First-principles data

* (10-14) rhombohedral SrZrAs₂ surface (space group R-3m, rhombohedral), top layer As, then SrZr: r²SCAN+rVV10 work function 3.86 eV
* (100) tetragonal GeP surface (space group I4mm, tetragonal), top layer GeP, then GeP: DFT (r2SCAN) work function 4.87 eV
* (001) tetragonal SrCo₂Ge₂ surface (space group I4/mmm, tetragonal), top layer Ge, then 2 Co: DFT (r2SCAN) work function 4.85 eV
* (010) monoclinic Ba₈NiPdAu₂ surface (space group P2/m, monoclinic), top layer Ba₂Ni, then Ba₂Au: DFT (r2SCAN) work function 2.25 eV
* (0001) trigonal Ni₂RhTe₆ surface (space group P-31m, trigonal), top layer 3 Te, then Ni₂Rh: r²SCAN+rVV10 work function 4.78 eV
* (110) orthorhombic Sc₅Te₂ surface (space group Cmcm, orthorhombic), top layer Sc, then Sc, Te, Sc and Sc: DFT (r2SCAN) work function 3.14 eV
* (100) monoclinic Ba₃Au₂In₄ surface (space group C2/m, monoclinic), top layer 2 In, then Ba: DFT (r2SCAN) work function 3.20 eV
* (101) tetragonal La₆Co₁₃Sn surface (space group I4/mcm, tetragonal), top layer Co, then La: DFT (r2SCAN) work function 3.00 eV
* (10-11) trigonal Co₂Ni₇ surface (space group P-31m, trigonal), top layer a half-occupied layer of Ni, then CoNi₂: DFT (r2SCAN) work function 4.66 eV
* (111) cubic HoB₆ surface (space group Pm-3m, cubic), top layer 3 B, then Ho: DFT (r2SCAN) work function 4.23 eV [experiment: HoB6 (Pm-3m): work function 3.42 eV (thermionic)]
* (100) tetragonal EuIrSi₃ surface (space group I4mm, tetragonal), top layer EuIrSi₃, then EuIrSi₃: DFT (r2SCAN) work function 4.02 eV
* (211) cubic Gd₄Ru₆O₁₉ surface (space group I23, cubic), top layer O, then RuO, 2 O (out of 3 O) and O: DFT (r2SCAN) work function 5.90 eV